[harmonic transition-state theory on optB88-vdW//rev-vdW-DF2] the reaction CH3OH* + F* → CH3O* + HF* on Ir(100) (remark: the same calculation in rev-vdW-DF2 missed its lab check on barriers): common logarithm of the rate constant of the back reaction in s⁻¹ per site, at 300 °C and unit coverages = 10.8